First-principles data

AuSbS3 in Cmc21 / DFT (LDA) (remark: doubtful: it relaxed to a cell whose proportions differ from the given one's by over 8%) / volume 21.2 Å³ per atom
epsilon-cobalt monosilicide, under uniaxial strain of +3% in the [111] direction / DFT (r2SCAN) / volume 10.7 Å³ per atom
P2SSe2 in R-3m / DFT (LDA) / volume 19.2 Å³ per atom
HfAuZn2 in F-43m / hybrid DFT (HSE06) / volume 16.9 Å³ per atom
Hf2PtS6 in P-3m1, under uniaxial strain of -1% in the [11-20] direction / r2SCAN+D3(BJ) / lowest optical phonon at the zone centre (negative if imaginary) 21.51 cm⁻¹
Cs4Sr4P2BiAs in I4mm / DFT (LDA) / mean electron effective mass 0.20 electron masses
TiPd7 in Fm-3m, (001) biaxial strain, ε = -1.5% / SCAN+rVV10 / calculated band gap 0.00 eV
Ga5N2P3 in R3m / HISS (remark: doubtful: the gap is so narrow that the bands may be inverted) / mean electron effective mass 0.13 electron masses
IBrCl2 in P-1, at 8 GPa / HSE06+D3 / volume 24.1 Å³ per atom
Sn4TiS4Se6 in P3m1, +2.25% biaxial strain in the (0001) plane / r2SCAN+D3(BJ) (remark: without LO-TO splitting) / highest zone-center phonon frequency 323 cm⁻¹
TaRu5Si4 in P4/mmm, (110) biaxial strain, ε = +1.5% / r2SCAN+SOC / density of states within about 0.2 eV of the Fermi level 0.361 states/eV per atom / mean in-plane stress, positive in tension 5.163 GPa
NaGeP in P63mc / PET-OMat-S (machine-learned potential) / bulk modulus 38 GPa
VRuNiAu in Pmmm / DFT (PBEsol) / calculated band gap 0.00 eV
Sr2InTaO6 in C2/m / DFT (PBEsol) / density 7.069 g/cm³ / mean distance to the nearest neighbour 2.098 Å / lattice constant a 9.885 Å / lattice constant b 5.728 Å / lattice constant c 5.767 Å / β of the conventional cell 125.3 °
SiGe3Cl8 in Pm / DFT (LDA) / volume 26.0 Å³ per atom
Mo4InGeC2 in P-6m2 / PET-MAD-S 1.6 (machine-learned potential) / elastic constant C44 96.82 GPa / Poisson's ratio (Hill average) 0.295 / longitudinal speed of sound in a polycrystal 5.699 km/s / transverse speed of sound in a polycrystal 3.073 km/s / elastic Debye temperature 423.6 K